Simulation summary

r2SCAN+D3(BJ) predicts that SnGa₂GeSe₂ in Cm, monoclinic (remark: doubtful: it includes the strain energy of another functional's geometry) has an energy of mixing from GaGeSe and GaSnSe in the R-3m structure of -3.329 meV/atom.